Within r²SCAN, a 2D sheet of ordered BiOBr0.5I0.5 (remark: doubtful) is found to have an E_vac − E_VBM of 6.75 eV.

Within rev-vdW-DF2, a 2D sheet of AlTe (space group C2/m) (2L) is found to have an E_vac − E_VBM of 5.15 eV.